Simulation summary

r2SCAN gives Au2Ag5Ba4 [P2/m] an ε2^inter(3 eV) of 5.5 and an ε2^inter(5 eV) of 4.0.